DFT results

Within r²SCAN, Re on Zr's site in monoclinic ZrO2 (P21/c) (charge +3, atom: O with 1 Re at 1.83 Å and 2 Zr at 2.29 to 2.34 Å, 1.8 Å from the defect) is found to have a Bader charge of O (ground state) of -1.02 e and a change in the Bader charge of O (from the perfect crystal) of 0.28 e.
The Sc_Hf–Y_Hf pair in HfZrO4 (HZO) (No. 7) (polar orthorhombic phase, alternating Hf/Zr (001) layers, charge state 0) was studied in r²SCAN, where its Bader charge of O (one atom 3.1 Å from the defect's centre) equals -1.34 e, its Bader charge of O (one atom 3.3 Å from the defect's centre) equals -1.31 e, its Bader charge of O (mean over 2 atoms 3.4 Å from the defect's centre) equals -1.33 e, its Bader charge of O (one atom 3.8 Å from the defect's centre) equals -0.74 e, its Bader charge of O (one atom 3.9 Å from the defect's centre) equals -1.33 e and its Bader charge of O (one atom 4.7 Å from the defect's centre) equals -0.72 e.
The Y_La–H_i pair in hexagonal lanthanum oxide (charge state +1) was studied in r²SCAN, where its Bader charge of O (one atom 1.7 Å from the defect's centre) equals -1.40 e, its Bader charge of O (one atom 1.9 Å from the defect's centre) equals -1.40 e, its Bader charge of O (one atom 2.2 Å from the defect's centre) equals -1.39 e, its Bader charge of O (one atom 2.7 Å from the defect's centre) equals -1.45 e, its Bader charge of O (one atom 2.9 Å from the defect's centre, the lower in value of 2 sorts there) equals -1.45 e and its Bader charge of O (one atom 2.9 Å from the defect's centre, the higher in value of 2 sorts there) equals -1.38 e.
The Si_Hf–Cu_i pair in monoclinic hafnium oxide (charge state +1) was studied in r²SCAN, where its Bader charge of O (mean over 2 atoms 1.6 Å from the defect's centre) equals -1.43 e, its Bader charge of O (one atom 2.1 Å from the defect's centre) equals -1.29 e, its Bader charge of O (one atom 2.4 Å from the defect's centre) equals -1.47 e, its Bader charge of O (one atom 2.6 Å from the defect's centre, the lower in value of 2 sorts there) equals -1.47 e, its Bader charge of O (one atom 2.6 Å from the defect's centre, the higher in value of 2 sorts there) equals -1.30 e and its Bader charge of O (one atom 2.7 Å from the defect's centre) equals -1.47 e.
Within r2SCAN on r2SCAN+rVV10 geometries, a surface O atom (bonded to 3 Al; 1.3 Å below the adsorbate-free surface's top heavy atom) beside intact adsorbed RuCp2 on bare, unpassivated amorphous Al2O3 (θ = 0.90 nm⁻²) (remark: one small patch, and a learned potential made the glass; a bond of the surface opens) is found to have a Bader charge of O (ground state) of -1.66 e and a Bader charge of O (with the core hole, counting its charge) of -0.94 e.
Within r2SCAN on r2SCAN+rVV10 geometries, an O atom (bonded to H and Si, and to Cu of the surface) of intact adsorbed SiMe3(OH) on clean Cu(111) (θ = 1.14 nm⁻²) is found to have a Bader charge of O (ground state) of -1.45 e, a Bader charge of O (with the core hole, counting its charge) of -0.99 e and an adsorbate's gain of Bader electrons with the core hole (which overstates the charge transfer) of 0.41.
A surface O atom (bonded to 3 In, and to Ti of the adsorbate; 0.5 Å below the adsorbate-free surface's top heavy atom; O-In 2.19 to 2.23 Å, O-adsorbate Ti 2.12 Å) beside reacted TiCl4 (split into Cl3Ti (on In and O) and Cl (on In)) on clean bixbyite In2O3(111) surface (θ = 0.56 nm⁻²) was studied in r2SCAN on r2SCAN+rVV10 geometries (remark: other products may be lower), where its Bader charge of O (ground state) equals -1.27 e and its Bader charge of O (with the core hole, counting its charge) equals -0.82 e.
Within r²SCAN, Zn on Ti's site in anatase TiO2 (I41/amd) (charge 0) (remark: metastable, as the same atoms form a lower defect) is found to have a Bader charge of O (one atom 1.9 Å from the defect's centre) of -1.14 e, a Bader charge of O (mean over 2 atoms 2.0 Å from the defect's centre) of -1.15 e, a Bader charge of O (one atom 2.1 Å from the defect's centre) of -1.14 e, a Bader charge of O (one atom 2.2 Å from the defect's centre) of -1.14 e, a Bader charge of O (one atom 2.6 Å from the defect's centre) of -0.64 e and a Bader charge of Ti (mean over 3 atoms 3.0 Å from the defect's centre) of 2.34 e.